First-principles data

Calculations on RbBa2AgBr6 (space group R3) with MACE-MPA-0 (machine-learned potential) yield an elastic stiffness coefficient c44 of 4.13 GPa, a Poisson's ratio (Voigt–Reuss–Hill average) of 0.406, a vL (polycrystal) of 2.350 km/s, a transverse acoustic velocity vT in polycrystalline form of 0.935 km/s and a ΘD (elastic) of 90.96 K.
Calculations on In3GaAl2Sb6 (space group P3m1) with DFT (PBEsol) yield an elastic stiffness coefficient c44 of 18.95 GPa, a Poisson's ratio (Voigt–Reuss–Hill average) of 0.287, an empirical-model Hv of 3.484 GPa, a vL (polycrystal) of 3.847 km/s, a transverse acoustic velocity vT in polycrystalline form of 2.101 km/s and a ΘD (elastic) of 220.3 K.